Simulation summary

According to MVS, DyIrSi3 (I4mm) (-1% uniaxial strain along [100]) (remark: doubtful: the cells may be in different spin or electronic states, so their differences needn't come from the stated change) has an electronic density of states near the Fermi level (within about 0.2 eV) of 0.740 states/eV per atom, a near-E<sub>F</sub> spin polarization of -71.13 % and a maximum local spin moment of 4.872 μ_B. In the lab, unstrained DyIrSi3 (I4mm) shows an ordered moment of 8.7 μB (for Dy, average moment, incommensurate modulated structure, 161Dy Mossbauer).

At the TM level, B1 Ga1 Ta2 (R3m) shows a formation energy from the elements of -0.5 eV/atom.